r²SCAN predicts that LaSc₂Al₃ intermetallic [P4/mmm] has a ρ0λ along c of 45.19 10⁻¹⁶ Ω m².

r²SCAN gives SrMg₂AuGa intermetallic [I4mm] a ρ0λ along c of 12.53 10⁻¹⁶ Ω m².

r²SCAN gives CaLaYAg intermetallic [P4mm] a ρ0λ along c of 136.7 10⁻¹⁶ Ω m².

optPBE-vdW predicts that CaPtLi2 [P4/mmm] (on the lattice of CaPtAu2) has a ρ0λ along c of 10.27 10⁻¹⁶ Ω m².

r²SCAN predicts that C15 ZrCo₂ [Fd3̄m] (+0.8% uniaxial strain along [001]) has a ρ0λ along c of 8.214 10⁻¹⁶ Ω m², a strain-induced change in total energy of 0.584 meV/atom and a σ (uniaxial, tension positive) of 1.695 GPa.

r2SCAN+rVV10 predicts that Pt₂CuAl₂ intermetallic [P3m1] has a ρ0λ along c of 15.48 10⁻¹⁶ Ω m².

r²SCAN gives Y3Mg2In [P4/mmm] a ρ0λ along c of 23.39 10⁻¹⁶ Ω m².

r²SCAN predicts that Ti₂PtAuIn₂ intermetallic [P6̄m2] has a ρ0λ along c of 5.012 10⁻¹⁶ Ω m².

r²SCAN predicts that Sc₂TiZnN (scandium titanium zinc nitride) [P4/mmm] has a ρ0λ along c of 14.32 10⁻¹⁶ Ω m².

r²SCAN predicts that HfWNbC₃ (hafnium tungsten niobium carbide) [I4mm] has a ρ0λ along c of 12.77 10⁻¹⁶ Ω m².

r²SCAN predicts that Au₂Cu₃In intermetallic [P6̄m2] has a ρ0λ along c of 11.66 10⁻¹⁶ Ω m².

GGA-PBEsol predicts that RuPdAs (ruthenium palladium arsenide) [P4/nmm] has a ρ0λ along c of 12.61 10⁻¹⁶ Ω m².

r²SCAN predicts that PtAgCu [I4mm] has a ρ0λ along c of 12.28 10⁻¹⁶ Ω m².

r²SCAN predicts that TaW₅ intermetallic [P3̄m1] has a ρ0λ along c of 10.62 10⁻¹⁶ Ω m².

r²SCAN predicts that Sc₃RuAg₂ intermetallic [P4/mmm] has a ρ0λ along c of 9.456 10⁻¹⁶ Ω m².

r²SCAN predicts that YPdAu₄ intermetallic [R3m] has a ρ0λ along c of 19.94 10⁻¹⁶ Ω m².

r²SCAN gives MgTiPdIn intermetallic [P4mm] a ρ0λ along c of 10.30 10⁻¹⁶ Ω m².

r²SCAN predicts that Lu2ZrN3 [P-3m1] (on the lattice of Y2ZrN3) has a ρ0λ along c of 41.06 10⁻¹⁶ Ω m².

r²SCAN gives Hf₄MoPd intermetallic [P4/mmm] (on the lattice of Ti4MoPd) a ρ0λ along c of 12.58 10⁻¹⁶ Ω m².

r²SCAN predicts that Zn₄Si (zinc silicide) [I4̄2m] has a ρ0λ along c of 11.38 10⁻¹⁶ Ω m².

r²SCAN gives PdPt₂Al₃ intermetallic [P4/mmm] a ρ0λ along c of 10.98 10⁻¹⁶ Ω m².

r²SCAN predicts that Sr₃InO (strontium indium oxide) [Pm3̄m] (-2% biaxial strain in the (001) plane) has a ρ0λ along c of 36.26 10⁻¹⁶ Ω m² and a mean in-plane normal stress in the tension-positive convention of -1.002 GPa.

r²SCAN gives CaRhGe₃ (calcium rhodium germanide) [I4mm] a ρ0λ along c of 13.65 10⁻¹⁶ Ω m².

r²SCAN gives ZnAgIn intermetallic [P4/nmm] a ρ0λ along c of 15.65 10⁻¹⁶ Ω m².

GGA-PBEsol gives Y₃In intermetallic [P4/mmm] (remark: doubtful) a ρ0λ along c of 13.96 10⁻¹⁶ Ω m².

r²SCAN predicts that Mg₂La₃Ag intermetallic [P4/mmm] has a ρ0λ along c of 26.86 10⁻¹⁶ Ω m².

GGA-PBEsol predicts that BaZn5 [P6/mmm] has a ρ0λ along c of 35.09 10⁻¹⁶ Ω m².

r²SCAN gives La3Zn2Ge [P4/mmm] a ρ0λ along c of 26.85 10⁻¹⁶ Ω m².

r²SCAN predicts that KPt2As2 [I4/mmm] (on the lattice of KCo2As2) has a ρ0λ along c of 18.04 10⁻¹⁶ Ω m².

r²SCAN gives Pt5Au [P4/mmm] a ρ0λ along c of 9.456 10⁻¹⁶ Ω m².

r²SCAN gives Mg₃AgCu₂ intermetallic [P3̄m1] a ρ0λ along c of 8.853 10⁻¹⁶ Ω m².

r²SCAN predicts that NbTiZnIn intermetallic [P4mm] (on the lattice of HfTiZnIn) has a ρ0λ along c of 62.24 10⁻¹⁶ Ω m².